Simulation summary

[PBEsol] Cs2NbSeCl5 [I4mm], (100) surface, 10.9 Å film: surface energy = 0.09 J/m2
[PET-OMat-S (machine-learned potential)] tetragonal Fe₅Co₃ [No. 139], (100) facet, 7.9-Å-thick slab: surface energy = 2.41 J/m2